DFT results

[GGA-PBE] ErRhZn in Pnma, no. 62: ρ_calc = 9.97 g/cm³, decomposition energy (negative if stable) = -78 meV/atom, DOS at the Fermi level = 0.46 per eV per atom
[r²SCAN] CrB-type YCo in Cmcm, no. 63: ρ_calc = 5.86 g/cm³, decomposition energy (negative if stable) = 18 meV/atom, crystal binding energy relative to isolated atoms = 4.51 eV atom⁻¹, DOS at the Fermi level = 0.26 per eV per atom
[r²SCAN+rVV10] Ag2BaS2 in I4/mmm, no. 139: ρ_calc = 6.21 g/cm³, crystal binding energy relative to isolated atoms = 3.99 eV atom⁻¹
[r²SCAN+U] NaVO2 in I41/amd: ρ_calc = 4.24 g/cm³, decomposition energy (negative if stable) = 36 meV/atom
[r²SCAN] AgPdF3 in R-3c, no. 167: ρ_calc = 6.49 g/cm³, decomposition energy (negative if stable) = 4 meV/atom, crystal binding energy relative to isolated atoms = 3.24 eV atom⁻¹
[r²SCAN+rVV10] Ba3Gd2Th5As10 in R-3m: ρ_calc = 7.49 g/cm³, decomposition energy (negative if stable) = 6 meV/atom, crystal binding energy relative to isolated atoms = 5.51 eV atom⁻¹, DOS at the Fermi level = 0.22 per eV per atom
[r²SCAN] CaAl2O4 in P21/m: ρ_calc = 3.48 g/cm³, decomposition energy (negative if stable) = 12 meV/atom, crystal binding energy relative to isolated atoms = 6.26 eV atom⁻¹; vs lab value: CaAl2O4 (P21/c): density 2.981 g/cm³ (298 K)
[r²SCAN+rVV10] magnesium telluride in P42/mnm, no. 136: ρ_calc = 3.63 g/cm³, decomposition energy (negative if stable) = 38 meV/atom, crystal binding energy relative to isolated atoms = 3.15 eV atom⁻¹; vs lab value: MgTe (phase not stated): cohesive energy 132 kcal/mol (four-coordinate structure); MgTe (wurtzite, P63mc): density 3.86 g/cm³ (calculated (X-ray) density)
[r²SCAN] Th3NiPt2Al3 in P-62m: ρ_calc = 10.82 g/cm³, decomposition energy (negative if stable) = 9 meV/atom, crystal binding energy relative to isolated atoms = 5.92 eV atom⁻¹, DOS at the Fermi level = 0.37 per eV per atom
[GGA-PBE] ZrB2 in I41/amd: ρ_calc = 6.08 g/cm³, crystal binding energy relative to isolated atoms = 7.19 eV atom⁻¹, DOS at the Fermi level = 0.04 per eV per atom; vs lab value: ZrB2 (P6/mmm): density 6.085 g/cm³ (theoretical density); ZrB2 (hexagonal, P6/mmm): cohesive energy 7.11 eV per atom (atomization energy from thermochemical data at 298 K)
[r²SCAN] Li4Sn in I-42d, no. 122: ρ_calc = 2.61 g/cm³, decomposition energy (negative if stable) = 33 meV/atom, crystal binding energy relative to isolated atoms = 2.28 eV atom⁻¹
[r²SCAN] Cs3RhTl2Pb2 in P4/mmm, no. 123: ρ_calc = 5.69 g/cm³, decomposition energy (negative if stable) = 57 meV/atom, crystal binding energy relative to isolated atoms = 2.37 eV atom⁻¹, DOS at the Fermi level = 0.30 per eV per atom
[r²SCAN+rVV10] Rb2Li4O3 in C2/m, no. 12: ρ_calc = 3.03 g/cm³, crystal binding energy relative to isolated atoms = 3.46 eV atom⁻¹
[r²SCAN] Ni2RhPtZn4 in I4/mmm, no. 139: ρ_calc = 11.14 g/cm³, crystal binding energy relative to isolated atoms = 3.70 eV atom⁻¹, DOS at the Fermi level = 0.244 per eV per atom
[GGA-PBE] Ta4Co3 in I-43d, no. 220: ρ_calc = 13.88 g/cm³, decomposition energy (negative if stable) = 363 meV/atom, crystal binding energy relative to isolated atoms = 6.70 eV atom⁻¹, DOS at the Fermi level = 1.44 per eV per atom
[r²SCAN] NaPd2P2 in I4/mmm, no. 139: ρ_calc = 6.11 g/cm³, decomposition energy (negative if stable) = -29 meV/atom, crystal binding energy relative to isolated atoms = 3.79 eV atom⁻¹, DOS at the Fermi level = 0.43 per eV per atom